Calculated properties

## Y3O3(O2)2 [Cm, monoclinic]
r²SCAN+rVV10 results
remark: the magnetic order is undecided
highest magnetic moment on any atom: 0.36 μB
magnetization: 0.09 T
ferromagnetic stabilization energy relative to the lowest competing magnetic order: 0.0 meV per magnetic atom

## Y7TiIr16O48 [P31m, trigonal]
r2SCAN results
remark: the magnetic order is undecided
highest magnetic moment on any atom: 0.64 μB
magnetization: 0.00 T
absolute DOS spin polarization at E_F: 0.00 %
ferromagnetic stabilization energy relative to the lowest competing magnetic order: -4 meV per magnetic atom

## Ag8Mn7PoF48 [P1, triclinic]
r2SCAN results
highest magnetic moment on any atom: 2.40 μB
magnetization: 0.00 T

## GdAg7ZnSn3Te4Se8 [P1, triclinic]
r²SCAN+rVV10 results
remark: the magnetic order is undecided
highest magnetic moment on any atom: 6.99 μB
magnetization: 0.12 T
ferromagnetic stabilization energy relative to the lowest competing magnetic order: 0.0 meV per magnetic atom

## Mg2CrV6O12 [Cc, monoclinic]
HSE06 results
highest magnetic moment on any atom: 3.01 μB
magnetization: 0.00 T

## L12 NiAu3 [Pm-3m]
r2SCAN results
highest magnetic moment on any atom: 0.46 μB
magnetization: 0.00 T
absolute DOS spin polarization at E_F: 0.00 %
ferromagnetic stabilization energy relative to the lowest competing magnetic order: -7 meV per magnetic atom

## RbNi12Cu3Zn7Te2 [P4/mmm, tetragonal]
r2SCAN results
remark: the magnetic order is undecided
highest magnetic moment on any atom: 0.24 μB
magnetization: 0.00 T
absolute DOS spin polarization at E_F: 0.00 %
ferromagnetic stabilization energy relative to the lowest competing magnetic order: -1 meV per magnetic atom

## Co8NiCu6 [P-3m1, trigonal]
r2SCAN results
remark: the magnetic order is undecided
highest magnetic moment on any atom: 1.96 μB
magnetization: 1.08 T
absolute DOS spin polarization at E_F: 54 %
ferromagnetic stabilization energy relative to the lowest competing magnetic order: 0.0 meV per magnetic atom

## MoFe42Si13As2 [I4mm, tetragonal]
r2SCAN results
remark: the magnetic order is undecided
highest magnetic moment on any atom: 2.93 μB
magnetization: 1.67 T
absolute DOS spin polarization at E_F: 28 %
ferromagnetic stabilization energy relative to the lowest competing magnetic order: 0.0 meV per magnetic atom

## CaCoC2 [Cmcm, orthorhombic]
r2SCAN results
remark: the magnetic order is undecided
highest magnetic moment on any atom: 0.86 μB
magnetization: 0.19 T
absolute DOS spin polarization at E_F: 28 %
ferromagnetic stabilization energy relative to the lowest competing magnetic order: 3.3 meV per magnetic atom

## AgBi2O6 [C2/m]
r2SCAN results
remark: the magnetic order is undecided
highest magnetic moment on any atom: 0.41 μB
magnetization: 0.00 T
absolute DOS spin polarization at E_F: 0.00 %

## CrMn4Si2 [P4/nmm, tetragonal]
r2SCAN results
highest magnetic moment on any atom: 3.65 μB
magnetization: 0.00 T
absolute DOS spin polarization at E_F: 0.00 %